Calculated properties

Formula; Space group; Theory; Modulus of rigidity [GPa]; Young modulus [GPa]
GeSiO4; P3121; r2SCAN+rVV10; 35; 84